Calculated properties

We ran M06-HF on stannite Cu2ZnSiTe4 (ε_biax = +2.4% in the (001) plane, all other strains zero) and found that its calculated band gap is 5.7 eV. In the lab, unstrained Cu2ZnSiTe4 (stannite, I-42m) shows a band gap of 1.47 eV (300 K, direct).

We ran DFT-HSE06 on BaCuZnGe2 (I-4m2) (remark: without LO-TO splitting) and found that its highest zone-center phonon is 191 cm⁻¹.